Calculated properties

Calculations on the Ba-Rh-Ga compound BaRhGa3 (I4mm) with r²SCAN yield an a of 4.495 angstrom, a lattice constant c of 10.67 angstrom, a ρ of 6.922 g cm⁻³ and an avg. NN distance rNN of 2.703 angstrom.
Calculations on Cd3Sn3S4Se2 (P3m1) with r²SCAN yield a formation energy of -0.55 eV/atom.
Calculations on Cd4SSe2Te (R3m) ((10-10) biaxial strain, ε = -1%) with MACE-MPA-0 (machine-learned potential) yield a cell volume per atom of 30.5 Å³/atom.
With r²SCAN, we obtain for Ti2MoNi (P4/mmm) a density of states within about 0.2 eV of the Fermi energy of 0.887 states/eV per atom, an average Fermi velocity of 3.153 10⁵ m/s, an orientationally averaged unscreened plasma frequency of 4.610 eV, an intraband plasma frequency ωp (E ∥ ab) of 4.897 eV, a free-carrier plasma energy in the c direction of 3.974 eV and a product of resistivity and electron mean free path, averaged over directions of 9.280 10⁻¹⁶ Ω m².